{"compound": "Ti5Ga3", "space_group": "P6_3/mcm", "method": "r²SCAN", "rms displacement along one axis at 0 K (Ti) [Å]": 0.044, "rms displacement along one axis at 0 K (Ga) [Å]": 0.040}
{"compound": "V3Sb2", "space_group": "C2/m", "method": "r²SCAN", "rms displacement along one axis at 0 K (V) [Å]": 0.042, "rms displacement along one axis at 0 K (Sb) [Å]": 0.035}
{"compound": "Pt2SnS6", "space_group": "C2/m", "method": "r²SCAN+rVV10", "rms displacement along one axis at 0 K (Pt) [Å]": 0.028, "rms displacement along one axis at 0 K (Sn) [Å]": 0.037, "rms displacement along one axis at 0 K (S) [Å]": 0.047}
{"compound": "KAgP2O6", "space_group": "P2_1/c", "method": "r²SCAN", "rms displacement along one axis at 0 K (K) [Å]": 0.065, "rms displacement along one axis at 0 K (Ag) [Å]": 0.050, "rms displacement along one axis at 0 K (P) [Å]": 0.047, "rms displacement along one axis at 0 K (O) [Å]": 0.066}
{"compound": "CuCo3Sn2S8", "space_group": "Imm2", "method": "r²SCAN", "rms displacement along one axis at 0 K (Cu) [Å]": 0.049, "rms displacement along one axis at 0 K (Co) [Å]": 0.041, "rms displacement along one axis at 0 K (Sn) [Å]": 0.036, "rms displacement along one axis at 0 K (S) [Å]": 0.047}
{"compound": "CaAl2SiO6", "space_group": "Cc", "method": "r²SCAN", "rms displacement along one axis at 0 K (Ca) [Å]": 0.046, "rms displacement along one axis at 0 K (Al) [Å]": 0.043, "rms displacement along one axis at 0 K (Si) [Å]": 0.039, "rms displacement along one axis at 0 K (O) [Å]": 0.053}
{"compound": "praseodymium ruthenate", "space_group": "Fd-3m", "method": "r²SCAN", "rms displacement along one axis at 0 K (Pr) [Å]": 0.035, "rms displacement along one axis at 0 K (Ru) [Å]": 0.030, "rms displacement along one axis at 0 K (O) [Å]": 0.054}
{"compound": "Y2ZrO5", "space_group": "Pnma", "method": "r²SCAN", "rms displacement along one axis at 0 K (Y) [Å]": 0.034, "rms displacement along one axis at 0 K (Zr) [Å]": 0.031, "rms displacement along one axis at 0 K (O) [Å]": 0.053}
{"compound": "Cu2CoCrO4", "space_group": "P-3m1", "method": "r²SCAN+U", "rms displacement along one axis at 0 K (Cu) [Å]": 0.046, "rms displacement along one axis at 0 K (Co) [Å]": 0.032, "rms displacement along one axis at 0 K (Cr) [Å]": 0.035, "rms displacement along one axis at 0 K (O) [Å]": 0.048}
{"compound": "La3PtO7", "space_group": "Cmcm", "method": "r²SCAN", "rms displacement along one axis at 0 K (La) [Å]": 0.036, "rms displacement along one axis at 0 K (Pt) [Å]": 0.026, "rms displacement along one axis at 0 K (O) [Å]": 0.060}
{"compound": "FeTi4(PO4)6", "space_group": "P-1", "method": "r²SCAN+U", "rms displacement along one axis at 0 K (Fe) [Å]": 0.046, "rms displacement along one axis at 0 K (Ti) [Å]": 0.039, "rms displacement along one axis at 0 K (P) [Å]": 0.039, "rms displacement along one axis at 0 K (O) [Å]": 0.060}
{"compound": "Ag3Mg2SbO6", "space_group": "P3_112", "method": "r²SCAN", "rms displacement along one axis at 0 K (Ag) [Å]": 0.042, "rms displacement along one axis at 0 K (Mg) [Å]": 0.050, "rms displacement along one axis at 0 K (Sb) [Å]": 0.029, "rms displacement along one axis at 0 K (O) [Å]": 0.052}
{"compound": "GST124", "space_group": "R3m", "method": "r²SCAN+rVV10", "rms displacement along one axis at 0 K (Ge) [Å]": 0.050, "rms displacement along one axis at 0 K (Sb) [Å]": 0.044, "rms displacement along one axis at 0 K (Te) [Å]": 0.042}
{"compound": "HfCoAs", "space_group": "F-43m", "method": "r²SCAN", "rms displacement along one axis at 0 K (Hf) [Å]": 0.028, "rms displacement along one axis at 0 K (Co) [Å]": 0.037, "rms displacement along one axis at 0 K (As) [Å]": 0.035}
{"compound": "Y2AgF7", "space_group": "R-3m", "method": "r²SCAN", "rms displacement along one axis at 0 K (Ag) [Å]": 0.047, "rms displacement along one axis at 0 K (Y) [Å]": 0.037, "rms displacement along one axis at 0 K (F) [Å]": 0.068}
{"compound": "Co4B6O13", "space_group": "I-43m", "method": "r²SCAN+U", "rms displacement along one axis at 0 K (Co) [Å]": 0.039, "rms displacement along one axis at 0 K (B) [Å]": 0.048, "rms displacement along one axis at 0 K (O) [Å]": 0.049}
{"compound": "CuCoFeF6", "space_group": "P4_2nm", "method": "r²SCAN+U", "rms displacement along one axis at 0 K (Cu) [Å]": 0.043, "rms displacement along one axis at 0 K (Co) [Å]": 0.042, "rms displacement along one axis at 0 K (Fe) [Å]": 0.043, "rms displacement along one axis at 0 K (F) [Å]": 0.065}
{"compound": "melilite-type Y2Be2SiO7", "method": "r²SCAN", "rms displacement along one axis at 0 K (Y) [Å]": 0.035, "rms displacement along one axis at 0 K (Be) [Å]": 0.057, "rms displacement along one axis at 0 K (Si) [Å]": 0.039, "rms displacement along one axis at 0 K (O) [Å]": 0.053}
{"compound": "beta-hafnium nitride iodide", "method": "r²SCAN+rVV10", "rms displacement along one axis at 0 K (Hf) [Å]": 0.028, "rms displacement along one axis at 0 K (N) [Å]": 0.051, "rms displacement along one axis at 0 K (I) [Å]": 0.037}
{"compound": "K2Hf3OF12", "space_group": "R-3m", "method": "r²SCAN", "rms displacement along one axis at 0 K (K) [Å]": 0.065, "rms displacement along one axis at 0 K (Hf) [Å]": 0.028, "rms displacement along one axis at 0 K (O) [Å]": 0.051, "rms displacement along one axis at 0 K (F) [Å]": 0.060}
{"compound": "lithium metaborate", "space_group": "I-42d", "method": "r²SCAN", "rms displacement along one axis at 0 K (Li) [Å]": 0.079, "rms displacement along one axis at 0 K (B) [Å]": 0.048, "rms displacement along one axis at 0 K (O) [Å]": 0.048}
{"compound": "CsFe2Se3", "space_group": "Cmcm", "method": "r²SCAN+rVV10", "rms displacement along one axis at 0 K (Cs) [Å]": 0.049, "rms displacement along one axis at 0 K (Fe) [Å]": 0.047, "rms displacement along one axis at 0 K (Se) [Å]": 0.048}
{"compound": "TlTmS2", "space_group": "R-3m", "method": "r²SCAN+rVV10", "rms displacement along one axis at 0 K (Tl) [Å]": 0.045, "rms displacement along one axis at 0 K (Tm) [Å]": 0.034, "rms displacement along one axis at 0 K (S) [Å]": 0.051}
{"compound": "Mg2TaN3", "space_group": "C2/c", "method": "r²SCAN", "rms displacement along one axis at 0 K (Mg) [Å]": 0.049, "rms displacement along one axis at 0 K (Ta) [Å]": 0.026, "rms displacement along one axis at 0 K (N) [Å]": 0.051}
{"compound": "Ba3ZnSb2O9", "space_group": "P-3m1", "method": "r²SCAN", "rms displacement along one axis at 0 K (Ba) [Å]": 0.034, "rms displacement along one axis at 0 K (Zn) [Å]": 0.042, "rms displacement along one axis at 0 K (Sb) [Å]": 0.028, "rms displacement along one axis at 0 K (O) [Å]": 0.060}
{"compound": "KGdMo2O8", "space_group": "P-1", "method": "r²SCAN", "rms displacement along one axis at 0 K (K) [Å]": 0.060, "rms displacement along one axis at 0 K (Gd) [Å]": 0.033, "rms displacement along one axis at 0 K (Mo) [Å]": 0.037, "rms displacement along one axis at 0 K (O) [Å]": 0.063}
{"compound": "Ba2Mn2OSe2F2", "space_group": "I4/mmm", "method": "r²SCAN", "rms displacement along one axis at 0 K (Ba) [Å]": 0.038, "rms displacement along one axis at 0 K (Mn) [Å]": 0.051, "rms displacement along one axis at 0 K (O) [Å]": 0.066, "rms displacement along one axis at 0 K (Se) [Å]": 0.044, "rms displacement along one axis at 0 K (F) [Å]": 0.065}
{"compound": "niobium iron antimonide half-Heusler", "method": "r²SCAN", "rms displacement along one axis at 0 K (Nb) [Å]": 0.033, "rms displacement along one axis at 0 K (Fe) [Å]": 0.036, "rms displacement along one axis at 0 K (Sb) [Å]": 0.031}
{"compound": "half-Heusler yttrium palladium bismuthide", "space_group": "F-43m", "method": "r²SCAN", "rms displacement along one axis at 0 K (Y) [Å]": 0.039, "rms displacement along one axis at 0 K (Pd) [Å]": 0.040, "rms displacement along one axis at 0 K (Bi) [Å]": 0.031}
{"compound": "KMnF4", "space_group": "P21/c", "method": "r²SCAN+U", "rms displacement along one axis at 0 K (K) [Å]": 0.062, "rms displacement along one axis at 0 K (Mn) [Å]": 0.042, "rms displacement along one axis at 0 K (F) [Å]": 0.069}
{"compound": "Hg3Te2Cl2", "space_group": "I2_13", "method": "r²SCAN+rVV10", "rms displacement along one axis at 0 K (Hg) [Å]": 0.051, "rms displacement along one axis at 0 K (Te) [Å]": 0.043, "rms displacement along one axis at 0 K (Cl) [Å]": 0.070}
{"compound": "Ba4AgAuO6", "space_group": "Cmcm", "method": "r²SCAN", "rms displacement along one axis at 0 K (Ag) [Å]": 0.039, "rms displacement along one axis at 0 K (Ba) [Å]": 0.037, "rms displacement along one axis at 0 K (Au) [Å]": 0.030, "rms displacement along one axis at 0 K (O) [Å]": 0.064}